Calculated properties

At the HSE level, the (10-10) surface of Mg<sub>3</sub>Pd<sub>4</sub>Al<sub>2</sub> (P-3m1) (d<sub>slab</sub> = 11.3 Å) shows a calculated band gap of 0.00 eV.
At the RPA@PBEsol level, ZrFe<sub>3</sub>B<sub>2</sub> (P6/mmm) (remark: doubtful: it includes the strain energy of another functional's geometry) shows a formation energy of -0.39 eV/atom.